Q: What does DFT (PBEsol) give for the (001) surface of CoPd2 (Immm) (8.1 Å film)?
A: The surface energy per unit area is 2.1 J m-2.

Q: What does HSEsol give for the Zr₄CN₃(110) surface (P4/mmm) (11.5-Å-thick slab) (remark: doubtful: it includes the strain energy of another functional's geometry)?
A: The surface energy per unit area is 1.8 J m-2.

Q: What does DFT (LDA) give for the (10-10) surface of GaAl2C (P63/mmc) (7.9 Å film) (remark: doubtful: it includes the strain energy of another functional's geometry)?
A: The surface energy per unit area is 1.6 J m-2.

Q: What does hybrid DFT (HSE06) give for the BiInO₃(112̄0) surface (R3c) (11.7-Å-thick slab)?
A: The surface energy per unit area is 1.0 J m-2.

Task: estimate the SG4 result for the Sc₆ZnAl₅(010) surface (Cmmm) (7.1-Å-thick slab) (remark: doubtful: it includes the strain energy of another functional's geometry).
Answer: surface energy per unit area 1.6 J m-2

Q: What does hybrid DFT (HSE06) give for the SrRhZnIn(112̄0) surface (R3m) (8.8-Å-thick slab) (remark: doubtful: it includes the strain energy of another functional's geometry)?
A: The surface energy per unit area is 0.8 J m-2.

Q: What does hybrid DFT (HSE06) give for the Cu₃InSe₄(100) surface (I4̄2m) (5.6-Å-thick slab) (remark: doubtful: it includes the strain energy of another functional's geometry)?
A: The surface energy per unit area is 0.6 J m-2.

Task: estimate the hybrid DFT (HSE06) result for the (10-10) surface of FeCo3Ni8 (P-31m) (7.4 Å film) (remark: doubtful: it includes the strain energy of another functional's geometry).
Answer: surface energy per unit area 1.7 J m-2

Q: What does MACE-MPA-0 (machine-learned potential) give for the YNi₂Sb₂(100) surface (P4/nmm) (8.7-Å-thick slab)?
A: The surface energy per unit area is 0.7 J m-2.

Task: estimate the MACE-MPA-0 (machine-learned potential) result for the Co₂AuSn₄(0001) surface (R3̄m) (9.0-Å-thick slab).
Answer: surface energy per unit area 1.0 J m-2

Q: What does PET-OMat-S (machine-learned potential) give for the (010) surface of Cu2GeSeTe2 (Imm2) (12.3 Å film)?
A: The surface energy per unit area is 0.3 J m-2.

Q: What does DFT (PBEsol) give for the (110) surface of Sc2TiAs3 (I4/mmm) (5.3 Å film)?
A: The surface energy per unit area is 0.7 J m-2.